According to r2SCAN, amorphous Si56Na28B16 oxide (remark: a learned potential made the glass) has an ε(0) of 5.029.
According to r2SCAN, Si–B–O–N glass (27.2 at.% Si, 9.1 at.% B, 54.8 at.% O and 8.9 at.% N) (remark: a learned potential made the glass) has an ε(0) of 4.115.
At the r2SCAN level, AsSbSe glass (atomic ratio As:Sb:Se = 35:30:35) (remark: a learned potential made the glass) shows an ε(0) of 27.466.
According to r2SCAN, Ta20.6Hf9.3O70.1 glass (remark: a learned potential made the glass) has an ε(0) of 16.402.
According to r2SCAN, Zn35.8Ga11.3O52.8 glass (remark: a learned potential made the glass) has an ε(0) of 12.487.
According to r2SCAN, amorphous Ge24Se63S7Te6 (remark: a learned potential made the glass) has an ε(0) of 8.925.
According to r2SCAN, Si–Mg–O–N glass (31.7 at.% Si, 8.9 at.% Mg, 33.2 at.% O and 26.1 at.% N) (remark: a learned potential made the glass) has an ε(0) of 7.688.
According to r2SCAN, amorphous In64Sn31Zn5 oxide (remark: a learned potential made the glass) has an ε(0) of 18.770.
At the r2SCAN level, B12Al8.8P8.8Si5.7O64.7 glass (remark: a learned potential made the glass) shows an ε(0) of 4.077.
According to r2SCAN, B22.9Ca7.2Si6.4Al3.6O59.8 glass (remark: a learned potential made the glass) has an ε(0) of 6.196.
According to r2SCAN, amorphous Si52C40N8 at 2.439 g/cm³ (remark: a learned potential made the glass) has an ε(0) of 11.918.
At the r2SCAN level, Al19Si9.5Y9.5O61.9 glass (remark: a learned potential made the glass) shows an ε(0) of 9.101.
According to r2SCAN, glassy 55.2Al2O3-17.2B2O3-27.6TiO2 (mol%) (remark: a learned potential made the glass) has an ε(0) of 9.217.
According to r2SCAN, Al–Si–O–N glass (31.7 at.% Al, 8.9 at.% Si, 47.5 at.% O and 11.9 at.% N) (remark: a learned potential made the glass) has an ε(0) of 8.356.
At the r2SCAN level, Si–B–O–N glass (35.6 at.% Si, 6.3 at.% B, 13.4 at.% O and 44.8 at.% N) (remark: a learned potential made the glass) shows an ε(0) of 7.282.
According to r2SCAN, SiAsTe glass (atomic ratio Si:As:Te = 23:26:51) (remark: a learned potential made the glass) has an ε(0) of 14.672.
According to r2SCAN, Si25.5Na8.2Li7.4O58.8 glass (remark: a learned potential made the glass) has an ε(0) of 5.245.
At the r2SCAN level, AsTeSe glass (atomic ratio As:Te:Se = 50:13:37) (remark: a learned potential made the glass) shows an ε(0) of 13.930.
According to r2SCAN, Al35.3Ti3.9O60.8 glass (remark: a learned potential made the glass) has an ε(0) of 10.170.
According to r2SCAN, Al17.8Hf10.2Y7.6Sc2.3O62 glass (remark: a learned potential made the glass) has an ε(0) of 15.719.
According to r2SCAN, Si–Al–O–N glass (20.2 at.% Si, 17.9 at.% Al, 50.7 at.% O and 11.1 at.% N) (remark: a learned potential made the glass) has an ε(0) of 6.945.
At the r2SCAN level, BN:H glass (43 at.% B, 27 at.% N and 30 at.% H, 2.489 g/cc) (remark: a learned potential made the glass) shows an ε(0) of 7.979.
At the r2SCAN level, glassy 25.9Al2O3-51.9TiO2-22.2Ta2O5 (mol%) (remark: a learned potential made the glass) shows an ε(0) of 18.371.
According to r2SCAN, Ta17.2La15.9O66.9 glass (remark: a learned potential made the glass) has an ε(0) of 21.546.